We ran HSE06 on r2SCAN geometries on Be-doped InAs (F-43m, 6.6×10²⁰ cm⁻³, 3.7% of In sites substituted) (ordered neutral dopants, r2SCAN+rVV10 lattice parameters of the pristine host, spin-orbit coupling neglected) (remark: not checked against measurements) and found that its ratio of free-hole concentration to dopant concentration is 1 and its theoretical undoped host band gap is 0.394 eV.

We ran DFT-r2SCAN on 3C-SiC (F-43m) with Al on 6.25% of the Si sites (3.0×10²¹ cm⁻³) (periodic array of neutral dopants, at the undoped r2SCAN lattice, no spin-orbit coupling) (remark: not checked against measurements) and found that its ratio of free-hole concentration to dopant concentration is 1.

When GaAs (F-43m) with Si on 3.12% of the As sites (6.9×10²⁰ cm⁻³) (periodic array of neutral dopants, at the undoped r2SCAN lattice, no spin-orbit coupling) is calculated with LAK on r2SCAN geometries (remark: not checked against measurements), the ratio of free-hole concentration to dopant concentration is 1.

When 2H-MoSe2 (P63/mmc) with 12.5% of the Mo atoms replaced by Ta (2.0×10²¹ cm⁻³) (bulk layered structure, periodically repeated neutral impurities, r2SCAN+rVV10 lattice of the pure host, spin-orbit coupling not included) is calculated with r2SCAN on r2SCAN+rVV10 geometries (remark: not checked against measurements), the ratio of free-hole concentration to dopant concentration is 1.

When Ge-doped InAs (F-43m, 5.6×10²⁰ cm⁻³, 3.12% of As sites substituted) (ordered neutral dopants, r2SCAN+rVV10 lattice parameters of the pristine host, spin-orbit coupling neglected) is calculated with TASK on r2SCAN geometries (remark: not checked against measurements), the ratio of free-hole concentration to dopant concentration is 1.